r2SCAN meta-GGA gives an Ti atom dissolved interstitially in amorphous Ni60Nb40 (inserted into the largest voids, then relaxed, average over sites) (remark: not checked against measurements; a learned potential made the glass) an incorporation energy with respect to bulk Ti of 0.04 eV and an E_sol(TS) of the lowest-barrier hop, ref. bulk Ti of 1.36 eV.